DFT results

cubic titanium aluminum carbide Ti6Al2C (Fm-3m, #225), (111) surface, 4.7 Å thick by HSE06 (remark: doubtful: it includes the strain energy of another functional's geometry) -> surface formation energy 1.87 J/m²
trigonal Ti-Ta-Nb compound TiTa6Nb2 (P-3m1, #164), (0001) surface, 17.0 Å thick by HSEsol (remark: doubtful: it includes the strain energy of another functional's geometry) -> surface formation energy 3.01 J/m²
tetragonal Hf-Ga-Al compound HfGaAl (P4/nmm, #129), (100) surface, 7.7 Å thick by PET-MAD-S 1.6 (machine-learned potential) -> surface formation energy 1.75 J/m²
hexagonal cesium molybdenum sulfide CsMo3S3 (P6_3/m, #176), (10-10) surface, 8.0 Å thick by r²SCAN -> surface formation energy 0.18 J/m²
monoclinic Y-Ir compound Y5Ir2 (C2/c, #15), (001) surface, 3.5 Å thick by LDA (remark: doubtful: it includes the strain energy of another functional's geometry) -> surface formation energy 1.48 J/m²
monoclinic HfCu2SSe2 (C2/m, #12), (001) surface, 6.6 Å thick by HSE06 -> surface formation energy 0.30 J/m²
cubic tantalum silicide TaSi (P2_13, #198), (001) surface, 10.0 Å thick by WC (remark: doubtful: it includes the strain energy of another functional's geometry) -> surface formation energy 2.41 J/m²
Sc6SiTe5 (C2/m), (010) surface, 6.1 Å film by r²SCAN -> surface formation energy 0.64 J/m²